1. bixbyite In2O3 in Ia-3, No. 206, V_In–Zn_In pair, charge -1, spin 1/2, on the In site with 6 O at a mean 2.18 Å and the In site with 6 O at a mean 2.19 Å, about C1 symmetry, nucleus: In with 6 O at 2.11 to 2.47 Å, 2.47 Å from the atom with the most spin: PBEsol on HSE06 geometries (remark: the isotropic part lacks core polarization) isotropic ¹¹⁵In hyperfine coupling a -38.0 MHz, axial ¹¹⁵In hyperfine coupling b (A∥ = a + 2b) 0.53 MHz
2. monoclinic ZnGaInO4 in P2/m, No. 10, Ga_i, Ga and Zn ordered in rows, charge +2, spin 1/2, about Cs symmetry, nucleus: In with 4 O at 2.07 to 2.12 Å, 2 Ga at 2.47 to 2.92 Å and 2 Zn at 2.89 Å, part of the defect and with the most spin: HSE06 (remark: this charge is never the stable one; the isotropic part lacks core polarization) isotropic ¹¹⁵In hyperfine coupling a 3657 MHz, axial ¹¹⁵In hyperfine coupling b (A∥ = a + 2b) 81.7 MHz